Calculated properties

DFT (PBEsol) run on Sr5Ca2 (C2/m), (110) surface, 10.6 Å film finished: surface energy per unit area = 0.50 J m⁻²